DFT results

vdW-DF-cx run on strontium titanate (R-3), +1.5% biaxial strain in the (10-10) plane finished: energy relative to the unstrained cell = 3.687 meV/atom, mean in-plane stress, positive in tension = 2.938 GPa